First-principles data

gaseous Ni(O2CH)2⁺, doublet, cation of: bis(formato)nickel
functional: ωB97X-D3(BJ)
Ni-O distance (center to ligand): 1.871 Å
smallest O-Ni-O angle: 69 degrees
largest O-Ni-O angle: 180 degrees

pristine Ru(0001), full inhibitor layer of ethanol (bound by EtOH → C2H5O* + ½ H2), supercell area 1.57 nm², surface density 5.7 molecules per nm²
functional: r2SCAN+rVV10
diameter of the widest opening once the most weakly held molecule is removed: 1.6 Å
fraction of the surface covered by the molecules' van der Waals spheres: 0.93
diameter of the widest opening: 1.1 Å
mean height of the molecules' top atoms above the surface: 4.6 Å

aqueous-phase Si–N bond cleavage by H2O, aided by ethylenediamine, in the SiN_x model cluster Si(NH2)3-NH2, associative pathway, 3 additional explicit waters, etchant concentration 1 mol/L
functional: r2SCAN-D4/SMD//B3LYP-D4
remark: this method missed its lab check
Gibbs energy of the reactant complex relative to the separated reactants (25 °C): 8.6 kJ/mol
Gibbs energy of the first transition state relative to the separated reactants (Si-O forms and H transfer, 25 °C): 43.6 kJ/mol
Gibbs energy of the first intermediate relative to the separated reactants (adduct, 25 °C): 45.7 kJ/mol
Gibbs energy of the second transition state relative to the separated reactants (H transfer, 25 °C): 40.0 kJ/mol
Gibbs energy of the second intermediate relative to the separated reactants (adduct, 25 °C): 0.9 kJ/mol
Gibbs energy of the third transition state relative to the separated reactants (Si-N breaks, 25 °C): 6.7 kJ/mol

reaction Cu(hfac)2* → Cu(CF3C(O)CC(CF3)O)(hfac)* + H* on Al-terminated θ-CuAl2(001) precovered with 21.9 Cu per nm², 1.83 nm² cell, hfac: hexafluoroacetylacetonate
functional: optB88-vdW//rev-vdW-DF2
remark: the same calculation in rev-vdW-DF2 missed its lab check on clean surfaces' barriers; the surface itself rearranges; the layer rearranges into a lower form than its reference; it may split as it lands; counts from the reactant's rearranged layer; the layer is metastable
activation barrier from the adsorbed reactant: 1.49 eV